Simulation summary

| formula | case | method | ¹¹⁵In nuclear quadrupole coupling constant [MHz] | net unpaired spin inside the atomic Voronoi polyhedron [electrons] |
|---|---|---|---|---|
| bixbyite indium oxide | N_i, charge +2, spin 1/2, about C1 symmetry, nucleus: In with 6 O at 2.10 to 2.27 Å, 2.85 Å from the atom with the most spin | DD-PBE0 on HSE06 geometries | 215 | 0.004 |